Calculated properties

Q: What does RPBE give for interfacial Mg at coincident Cu(001)/TiN(001) (A = 0.83 nm² per solute, coincidence lattice of 13:9 surface meshes, azimuthal rotation 33.7°, TiN strained by 1.5% and 1.5%) (remark: the same calculation in r2SCAN missed its lab check; an idealized interface, with no sites tried inside the TiN)?
A: The free-surface minus interface segregation energy per solute atom (Rice-Wang, negative = embrittling), with the solute on the Cu fracture surface is 0.23 eV.